scheelite-type barium tungstate was studied in PET-OMat-S (machine-learned potential), where its B0 equals 54 GPa. Experimentally, BaWO4 (I41/a) has a bulk modulus of 57 GPa.
hexagonal Co6 Si6 Zr1 (P6/mmm, no. 191) was studied in MACE-MPA-0 (machine-learned potential), where its B0 equals 202 GPa.